Simulation summary

When Li3VO4 (space group I-42m) is calculated with r²SCAN, the bulk modulus B is 71 GPa, the shear modulus G is 39 GPa and the Young's modulus (Y) is 99 GPa.